DFT results

When a 2D sheet of TaSTe (bilayer, 180° twist, S on top of S) is calculated with r2SCAN meta-GGA, the density of states within about 0.2 eV of the Fermi level is 0.686 states/eV per atom. When YAgSn (space group No. 186) is calculated with DFT (PBE), the energy of formation is -0.62 eV per atom. When Zr2Ta2Si3Ge (space group No. 6) is calculated with optB88-vdW, the density of states within about 0.4 eV of the Fermi level is 0.477 states/eV per atom. When Ta2NbCrP4 (space group No. 25) (1/1 superlattice) is calculated with DFT (PBEsol) (remark: doubtful: it includes the strain energy of another functional's geometry), the energy of formation is -0.87 eV per atom. When SnPb (space group No. 123) (1/1 superlattice) is calculated with PET-OMat-S (machine-learned potential), the volume is 30.1 Å³ per atom. We ran RPBE on TaPbS2 (space group No. 194) (remark: doubtful) and found that its density of states within about 0.4 eV of the Fermi level is 0.308 states/eV per atom. We ran PBE+D3(BJ) on a 2D sheet of InS (bilayer, 180° twist, S on top of S) and found that its ionization potential is 6.18 eV. We ran GLLB-SC on a sheet of MoSe2 and found that its theoretical band gap is 2.08 eV. We ran DFT-LDA on a 2D sheet of NbSeTe (bilayer, 180° twist, Se above a hollow site) and found that its theoretical band gap is 0.00 eV. When a 2D sheet of Bi2Se2Te (double layer, interlayer rotation 180°, Se at the Bi top site) is calculated with PBE+rVV10L, the electron affinity is 4.78 eV. We ran MACE-MPA-0 (machine-learned potential) on HfZrCr2C2N2 (space group No. 156) (2/2 superlattice) and found that its energy of formation is -0.45 eV per atom. We ran DFT (PBEsol) on TiVO4 (space group No. 30) and found that its density of states within about 0.4 eV of the Fermi level is 0.420 states/eV per atom, its spin polarisation near the Fermi level is 91.41 % and its largest spin moment on one atom is 0.937 μB.